GaAl₂PSb₂ (Cm), (010) facet, 8.4 Å film by LDA (remark: doubtful: it includes the strain energy of another functional's geometry) -> surface energy per unit area 0.8 J/m²
BaPtN (P4₂/mmc), Pb_Pt center, 1 in 8 by PBEsol -> DOS near EF (about ±0.4 eV) 0.408 states/eV per atom